Calculated properties

perovskite SrHfO3 with 1 C for Hf in 8 formula units, stress-free, space group P1, pseudocubic axes a ≤ b ≤ c
functional: LDA
remark: not checked against measurements; includes local shifts around the defects
mean polar off-centring of hafnium along the a axis: 0.035 Å
site-averaged Hf polar displacement δb: 0.026 Å
site-averaged Hf polar displacement δc: 0.048 Å
P_ion (formal charges): 24.0 μC/cm2

perovskite (SrHfO3)_8 cell with 1 O missing and Na occupying 2 of the Sr positions, lowest arrangement found, stress-free, space group Pm, pseudocubic axes a ≤ b ≤ c
functional: r2SCAN+rVV10
remark: not checked against measurements; includes local shifts around the defects
mean polar off-centring of hafnium along the a axis: 0.018 Å
site-averaged Hf polar displacement δb: 0.007 Å
site-averaged Hf polar displacement δc: 0.000 Å
P_ion (formal charges): 4.6 μC/cm2